Computed values

PBEsol gives YSi$_{2}$TaO$_{8}$ (#119) a cell volume per atom of 11.0 Å³/atom.
r2SCAN+SOC predicts that Nb3ZnPt4 (I4/mmm) has a cell volume per atom of 15.8 Å³/atom.